Cd3Hg5Zn2Te10 [P1, no. 1] by B3LYP (remark: doubtful: it includes the strain energy of another functional's geometry) → energy of mixing from Cd4ZnTe5 and Hg4ZnTe5 in the Cm structure 0.027 meV/atom
CdHg7Zn2Te10 [P1] by B3LYP (remark: doubtful: it includes the strain energy of another functional's geometry) → energy of mixing from Cd4ZnTe5 and Hg4ZnTe5 in the Cm structure -0.379 meV/atom